Simulation summary

| Crystal | Symmetry | Case | observed | Theory | Remark | Result |
|---|---|---|---|---|---|---|
| Cd3BeTe4 (cadmium beryllium telluride) | P-43m, cubic | (310) surface | - | r2SCAN+rVV10 | perhaps lowered by a distortion | surface energy 0.50 J/m2 |
| Y6ThSe8 | Cmmm | - | - | r²SCAN | - | energy above competing phases 34 meV/atom; states at Fermi level 0.47 per eV per atom |
| GdIn13Se21 | R3 | - | - | r2SCAN+rVV10 | - | formation energy -0.77 eV/atom |
| ordered Rb2Ba0.5Sr0.5ThO4 | C2/m, monoclinic | - | - | r²SCAN | - | formation energy -2.77 eV/atom |
| Ca2BeWO6 (calcium beryllium tungsten oxide) | Fm-3m, cubic | - | - | r²SCAN | - | formation energy -2.81 eV/atom |
| Mn4NiTe2 (manganese nickel telluride) | I4/mcm, tetragonal | - | - | r²SCAN | - | bulk modulus 56 GPa |
| Ti2Co3Si | P63/mmc | (21-30) surface | - | r²SCAN | - | surface energy 2.70 J/m2 |
| intermetallic Ru3Zn | P21/m, monoclinic | - | - | r²SCAN | - | magnetic moment 0.00 μB/atom |
| titania | P-1, triclinic | - | TiO2 (phase not stated): formation enthalpy = -944.7 kJ/mol, or -3.264 eV/atom (298 K) | r²SCAN | - | formation energy -3.24 eV/atom |
| Ca6Cd2As2S5 | R-3m, rhombohedral | - | - | DD-r2SCANH with spin-orbit coupling | - | theoretical band gap 1.87 eV |
| BeAl2SiN4 | C2221, orthorhombic | - | - | r²SCAN | - | bulk modulus 208 GPa |
| Na4Al3HSi3O12 | P-43n, cubic | - | - | r²SCAN | - | theoretical band gap 4.90 eV |
| intermetallic Cu2NiAl(104) surface | P4mm, tetragonal | NM calculation | - | r²SCAN | - | surface energy 1.73 J/m2 |
| Ag11Mo(PO4)4 | I-4, tetragonal | - | - | r²SCAN | the magnetic order is undecided | magnetic moment 0.12 μB/atom |
| Cs2TeBrClF4 | P21/c, monoclinic | - | - | r²SCAN | - | magnetic moment 0.00 μB/atom |
| Sr3NiAs2S2 | Cmcm, orthorhombic | - | - | r²SCAN | - | density 3.75 g/cm³; energy above competing phases 236 meV/atom; cohesive energy 4.10 eV/atom |
| PdTi9O20 (palladium titanium oxide) | I-4, tetragonal | (121) surface, on: cation | - | r2SCAN+U | - | adsorption energy of H2O on a metal or metalloid ion -1.36 eV; adsorption energy of NH3 on a metal or metalloid ion -2.07 eV; adsorption energy of H2O on a metal or metalloid ion less that of NH3 0.70 eV |
| NiB4 | R-3m | (10-11) surface, no spin | - | r²SCAN | - | work function 5.75 eV |
| perovskite GdRhO3 | - | - | - | r²SCAN | - | mean surface energy of the equilibrium shape 1.76 J/m²; flatness of the equilibrium shape 1; elongation of the equilibrium shape 1.08; formation energy of a 5 nm particle -2.220 eV per atom |
| Al2Nb6O11 (aluminum niobium oxide) | P-3m1, trigonal | (0001) surface | - | r²SCAN | on (0001), C next to Al, H to Al and O | barrier to splitting gaseous CH4 in r2SCAN 0.97 eV; barrier to splitting adsorbed CH4 in r2SCAN 1.19 eV; transition-state energy for splitting CH4 in r2SCAN 0.97 eV |
| intermetallic PrPd3Be2 | P6/mmm, hexagonal | - | - | r²SCAN | - | density 8.56 g/cm³; energy above competing phases -27 meV/atom; states at Fermi level 0.37 per eV per atom |
| V3Ni | Pm-3n | - | - | r²SCAN | - | formation energy -0.17 eV/atom |
| La2Cu3O6 | Cmmm | - | - | r2SCAN+U+rVV10, with faces that a learned potential relaxed and DFT didn't | - | formation energy of a 5 nm particle, from slabs that a learned potential relaxed and DFT didn't -1.963 eV per atom |
| In2WO6 | P321 | (10-11) surface | - | r²SCAN | - | surface energy 1.04 J/m2 |
| beryllium telluride | Pnnm, orthorhombic | - | BeTe (F-43m): density = 5.09 g/cm³, cohesive energy = 661 kJ/mol, or 3.43 eV per atom (heats of formation) | r2SCAN+rVV10 | - | density 4.83 g/cm³; cohesive energy 3.58 eV/atom |
| PbPtTe (lead platinum telluride) | P213, cubic | - | - | GGA-PBEsol | - | magnetic moment 0.00 μB/atom |
| intermetallic CoNi9(010) surface | Cmcm, orthorhombic | - | - | RPBE | - | adsorption energy of OH by RPBE -0.11 eV; adsorption energy of H less that of OH by RPBE -0.30 eV |
| Tl2WO6 | P21/c | (100) surface | - | r²SCAN | - | surface energy 0.55 J/m2 |
| TlCu15Ga16Te32 (thallium copper gallium telluride) | P1, triclinic | - | - | HSEsol | - | formation energy -0.38 eV/atom |
| Ca5Sn2As6 (calcium tin arsenide) | Pbam, orthorhombic | - | - | HSE | - | theoretical least direct gap 0.58 eV; theoretical band gap with spin-orbit coupling 0.52 eV |
| CrRhO3 | R3c | - | - | HSE | - | formation energy -1.62 eV/atom |
| La2SbN | P4/nmm, tetragonal | - | - | r²SCAN | - | formation energy -1.59 eV/atom |